Computed values

With r2SCAN, we obtain for Zr₄ZnN₂S in No. 187 a mean Bader basin volume (Zn) of 23.9 Å³, a mean Bader basin volume (Zr) of 13.7 Å³, a mean Bader basin volume (N) of 12.7 Å³ and a mean Bader basin volume (S) of 20.3 Å³. With r2SCAN+rVV10, we obtain for BiMg₂Rb₂As in No. 99 a mean Bader charge (Rb) of 0.72 e, a mean Bader charge (Mg) of 1.54 e, a mean Bader charge (Bi) of -2.21 e and a mean Bader charge (As) of -2.30 e. Calculations on Ru₄CeB₄ in No. 142 with r2SCAN yield a states at the Fermi level of 0.13 per eV per atom. Calculations on InFeCu₂Se₄ in No. 121 with r2SCAN yield a mean electron mass of 1.80 electron masses. Calculations on CoAsP in P21/c with HSE06 yield a theoretical band gap of 0.7 eV. With r2SCAN+U, we obtain for RbCr(C2O4)2·2H2O in C2/m a quadrupole coupling size (Cr) of 8.88 MHz, a highest NQR line (Cr) of 4.44 MHz, a field gradient Vzz (H) of 3.00 ×10²¹ V/m², a field gradient's asymmetry (H) of 0.15, a quadrupole coupling size (H) of 0.207 MHz and a highest NQR line (H) of 0.163 MHz. With r2SCAN, we obtain for Li5Au2Tl in I4/mmm a states at the Fermi level of 0.33 per eV per atom. With r2SCAN, we obtain for Ga₂BiS₄ in No. 126 a mean Bader basin volume (Bi) of 28.4 Å³, a mean Bader basin volume (Ga) of 12.2 Å³ and a mean Bader basin volume (S) of 29.5 Å³. With HSE06, we obtain for Ir(HF2)F4 in C2/m a theoretical band gap of 1.9 eV. With r2SCAN, we obtain for Sn₄Cu₄YLa in No. 99 a mean Bader charge (La) of 1.50 e, a mean Bader charge (Y) of 1.71 e, a mean Bader charge (Cu) of -0.45 e and a mean Bader charge (Sn) of -0.35 e. With r2SCAN+rVV10, we obtain for Rb₂SeCl₆ in No. 225 an electron density of states mass of 1.4 m_e, an effective density of conduction states at 300 K of 4e+19 per cm³, a distance to the next conduction band of 1.00 eV, a hole mass of 2.3 m_e, a hole density of states mass of 8.9 m_e and an effective density of valence states at 300 K of 6.7e+20 per cm³. Calculations on Ni₄Ti₃Zr₂ in No. 14 with r2SCAN yield a field gradient Vzz (Zr) of -2.16 ×10²¹ V/m², a field gradient's asymmetry (Zr) of 0.51, a quadrupole coupling size (Zr) of 9.17 MHz and a highest NQR line (Zr) of 2.63 MHz. Calculations on Mo₁₂V₆Nb in No. 2 with r2SCAN yield an energy of formation of -0.1 eV per atom. Calculations on Tl3TbAc2Te6 in C2/m with r2SCAN+rVV10 (remark: 4f levels left out) yield an energy above hull of 25 meV/atom, a density of 7.28 g/cm³ and a formation energy with spin-orbit coupling of -1.246 eV/atom. Calculations on In3Ga2 in C2/c with r2SCAN yield an absorption of a small sphere in water (400 to 700 nm) of 5.9 μm²/μm³ and an absorption of a small sphere in water (700 to 1350 nm) of 1.6 μm²/μm³. With r2SCAN, we obtain for HfVFe4 in F-43m a bulk modulus of 149 GPa.